Simulation summary

orthorhombic ordered Ba0.5Sr0.5Sn0.5Ge0.5 in Amm2
functional: LDA
formation energy: -0.71 eV atom⁻¹

tetragonal ordered Ta0.25Nb0.75Cr2 in P-4m2
functional: MS-PBEl
formation energy: 0.08 eV atom⁻¹

rhombohedral Ca2Mg3Au in R-3m
functional: r²SCAN
formation energy: -0.33 eV atom⁻¹

tetragonal Cs2MoF5 in P4/mmm
functional: LDA
remark: not the ground state; doubtful: it includes the strain energy of another functional's geometry
formation energy: -2.68 eV atom⁻¹

tetragonal Mg2AuAg in P4/mmm
functional: LDA
formation energy: -0.47 eV atom⁻¹

Mg6LaHf in P4/mmm
functional: TPSS
formation energy: 0.06 eV atom⁻¹

Ta3ZrW2C3 in P3m1
functional: r²SCAN
formation energy: -0.48 eV atom⁻¹

monoclinic MgCuInS3 in Cm
functional: MACE-MPA-0 (machine-learned potential)
formation energy: -0.79 eV atom⁻¹

MoP4 in C2/c
functional: r²SCAN
formation energy: -0.40 eV atom⁻¹

tetragonal ordered Ti2Ni2InSb0.5As0.5 in I-4
functional: LDA
remark: doubtful: it includes the strain energy of another functional's geometry
formation energy: -0.54 eV atom⁻¹

MoPt2Ni in P4/mmm
functional: TPSS
remark: doubtful: it includes the strain energy of another functional's geometry
formation energy: -0.23 eV atom⁻¹

hexagonal NaBeAs in P63/mmc
functional: BEEF-vdW
formation energy: -0.38 eV atom⁻¹

monoclinic Ba3Cu2AgO6 in C2/m
functional: MS-B86bl
remark: doubtful: it includes the strain energy of another functional's geometry
formation energy: -1.48 eV atom⁻¹

CsRbHfBr4I2 in Cm
functional: MS-PBEl
formation energy: -1.60 eV atom⁻¹

tetragonal Rb2NaNbO4 in I-42m
functional: SevenNet-l3i5+D3(BJ) (machine-learned potential)
formation energy: -2.10 eV atom⁻¹

tetragonal VTaC2 in P4mm
functional: LDA
remark: doubtful: it includes the strain energy of another functional's geometry
formation energy: -0.54 eV atom⁻¹

cubic CuGaAl in F-43m
functional: rVV10
formation energy: -0.12 eV atom⁻¹

orthorhombic MgScCu2Ag2 in Imm2
functional: PET-OMat-S (machine-learned potential)
formation energy: -0.15 eV atom⁻¹

tetragonal ordered RuNiGe0.5Si0.5 in P4mm
functional: HSE
formation energy: -0.42 eV atom⁻¹

monoclinic PbZn3Hg2S5Se in Cm
functional: PET-MAD-S 1.6 (machine-learned potential)
formation energy: -0.63 eV atom⁻¹

rhombohedral FrLuSe2 in R-3m
functional: SCAN+rVV10
formation energy: -1.86 eV atom⁻¹

trigonal Ga2B4As3Sb3 in P3m1
functional: GGA-PBEsol
formation energy: 0.16 eV atom⁻¹

monoclinic SrZn2Cl4F2 in C2/m
functional: AM05
remark: doubtful: it includes the strain energy of another functional's geometry
formation energy: -1.98 eV atom⁻¹

monoclinic ordered Ti5Al0.5Ga0.5 in C2/m
functional: r²SCAN
formation energy: -0.19 eV atom⁻¹

tetragonal InSb2O4Br in P4/mmm
functional: LDA
remark: doubtful: it includes the strain energy of another functional's geometry
formation energy: -1.62 eV atom⁻¹

monoclinic RhAlCl6 in C2
functional: mBEEF
remark: doubtful: it includes the strain energy of another functional's geometry
formation energy: -1.32 eV atom⁻¹

tetragonal BaPd2P2 in P4/mmm
functional: GGA-PBEsol
formation energy: -0.86 eV atom⁻¹

HfSi2C3 in P3m1
functional: r²SCAN
formation energy: -0.22 eV atom⁻¹

rhombohedral Au2SiSb in R-3m
functional: r²SCAN
formation energy: 0.09 eV atom⁻¹

BaAu2Ga in R-3m
functional: LDA
formation energy: -0.57 eV atom⁻¹

monoclinic CaZn2PBr3 in Pm
functional: PET-OMAD-S+D3(BJ) (machine-learned potential)
formation energy: -1.08 eV atom⁻¹

Ba5SrB2P2O6 in P-6m2
functional: GGA-PBEsol
formation energy: -2.33 eV atom⁻¹